compound & space group & system & theory & remark & ¹⁷⁷Hf isotropic hyperfine parameter a$_{iso}$ [MHz] & axial part (A∥ − A$_{iso}$)/2 of the ¹⁷⁷Hf hyperfine tensor [MHz] \\
\hline
monoclinic HfO2 & P21/c & Sc on Hf's site next to a vacancy of O, charge 0, spin 1/2, on the O site with 3 Hf at a mean 2.08 Å, about C1 symmetry, nucleus: Hf with 6 O at 2.04 to 2.22 Å, 3.43 Å from the atom with the most spin & r²SCAN on HSE06 geometries & hardly checked against measurements for such a metal; the orbital term is left out, and may be large; the isotropic part lacks core polarization & 83.3 & 9.21 \\
tetragonal HfSiO$_{4}$ & I4$_{1}$/amd, No. 141 & $\mathrm{Vac_{O}}$-$\mathrm{Ti_{Hf}}$ pair, charge -1, spin 1/2, about Cs symmetry, nucleus: Hf with 7 O at 2.09 to 2.27 Å, 3.63 Å from the atom with the most spin & r²SCAN on HSE06 geometries & hardly checked against measurements for such a metal; the isotropic part lacks core polarization & -2.13 & -0.12 \\
monoclinic ZrO$_{2}$ & - & $\mathrm{Hf_{Zr}}$-$\mathrm{C_{O}}$ pair, charge +1, spin 1/2, on the O site with 3 Zr at a mean 2.09 Å, about C1 symmetry, nucleus: Hf with 6 O at 2.08 to 2.27 Å and 1 C at 2.22 Å, part of the defect, 2.22 Å from the atom with the most spin & r²SCAN on HSE06 geometries & the isotropic part lacks core polarization & -20.8 & 1.32 \\
HfZrO4 & Pc & N on O's site next to Y on Hf's site, polar orthorhombic phase, Hf and Zr in alternate (001) planes, charge +3, spin 1/2, on the O site with 2 Hf and 1 Zr at a mean 2.11 Å, about C1 symmetry, nucleus: Hf with 7 O at 2.07 to 2.34 Å, 3.19 Å from the atom with the most spin & PBEsol on HSE06 geometries & the isotropic part lacks core polarization & 23.8 & 3.19 \\
hexagonal La$_{2}$O$_{3}$ & P-3m1, No. 164 & $\mathrm{Vac_{La}}$-$\mathrm{Hf_{La}}$ pair, charge -3, spin 1/2, about C1 symmetry, nucleus: Hf with 5 O at 1.99 to 2.13 Å, part of the defect, 4.05 Å from the atom with the most spin & hybrid DFT (HSE06) & not fully relaxed; probably depends on the cell's size; the isotropic part lacks core polarization & 22.4 & 0.19 \\
w-AlN & - & $\mathrm{Hf_{Al}}$-$\mathrm{C_{N}}$ pair, charge +1, spin 1/2, about C3v symmetry, nucleus: Hf with 3 N at 2.02 to 2.03 Å and 1 C at 2.09 Å, part of the defect, 2.09 Å from the atom with the most spin & hybrid DFT (HSE06) & the isotropic part lacks core polarization & 367 & 22.9 \\